Simulation summary

formula & system & method & remark & result \\
\hline
a rearranged form of amorphous Al2O3 with F, after replacing 3.6 O per nm² by 2 F each & 1.11 nm² cell & r2SCAN+rVV10 & a rebuilt layer, which a real surface needn't reach; one patch of a glass that a learned potential made & back bonds broken per computational cell 1 \\
aqueous cleavage of the Si-O bond of Si(OH)-O at a bridgehead of the cage Si(OSiH2O)3SiH (a cluster model of SiO2) by HF with H3O⁺ & with 3 extra waters treated explicitly, 1 mol L⁻¹ preassembled etchant, via an associative path other than the lowest path identified & LC-ωPBE-D3(BJ)/SMD//B3LYP-D4 & this method missed its lab check & Gibbs energy of activation at 25 °C taken as the largest increase from the reactants or any preceding minimum 80.8 kJ mol⁻¹ \\